Within DFT-LDA, Rh$_5$La$_2$B$_4$ (Fmmm, #69) is found to have a TD-DFT optical penetration depth δ$_p$ at λ = 30.4 nm of 17.4 nm, a TD-DFT optical penetration depth δ$_p$ at λ = 58.4 nm of 6.8 nm, a reflectivity at 30.4 nm (TDDFT) of 1.5 % and a reflectivity at 58.4 nm (TDDFT) of 13.3 %.
Sc6Pb5 (Ibam) was studied in r²SCAN, where its atomic volume equals 24.6 A^3/atom.